First-principles data

restructured form of amorphous HfO2 with F, recoil ejection of F from the surface, F atom 1.66 Å below the topmost atom, with 2 F-Hf bonds to the surface, recoil along the outward surface normal, 1.19 nm² cell, 0 K | HSE06 on r2SCAN geometries (remark: not checked against measurements; a learned potential made the glass) | energy to remove a neutral F atom to infinity without relaxation: 7.31 eV
gaseous Hf(iPr)(NMe2)3, name: tris(dimethylamido)(isopropyl)hafnium | binary-encounter-Bethe (BEB) theory on G0W0 levels//ωB97X-D3(BJ) (remark: not checked against measurements) | total electron ionization cross section at 50 eV: 39.4 Å² | total electron ionization cross section at 70 eV: 41.3 Å² | total electron ionization cross section at 100 eV: 39.9 Å² | total electron ionization cross section at 200 eV: 31.3 Å² | total electron ionization cross section at 500 eV: 18.2 Å² | total electron ionization cross section at 1000 eV: 11.0 Å²
wurtzite aluminum nitride (space group P63mc, No. 186), hydrogen–lithium defect pair (H_i–Li_Al), charge +1, spin 1, about Cs symmetry, nucleus: Al with 4 N at 1.86 to 1.94 Å and 1 Li at 2.54 Å, 1.94 Å from the atom with the most spin, mean of 2 alike | DD-PBE0 on HSE06 geometries (remark: the ground state is unsure; the isotropic part lacks core polarization) | isotropic hyperfine parameter a for ²⁷Al: -11.9 MHz | ²⁷Al anisotropic hyperfine constant b (A∥ = a + 2b): 0.96 MHz
the reaction Ni(Me-amd)2* → Ni(CH3NC(CH3)NCH2)(Me-amd)* + H* on Ni/Si-terminated NiSi(111) precovered with 2.6 N(CH3)2 per nm², 1.54 nm² cell, Me-amd: N,N'-dimethylacetamidinate | harmonic transition-state theory on r2SCAN+rVV10//rev-vdW-DF2 (remark: the same calculation in rev-vdW-DF2 missed its lab check on clean surfaces' barriers; the surface itself rearranges; the layer rearranges into a higher form than its reference, and a lower one may exist; only an estimate, as no saddle converged; may be too fast, as any rise to the separated fragments isn't counted) | log10 of the reactive sticking probability at 300 °C, assuming no blocking by the layer: 0.0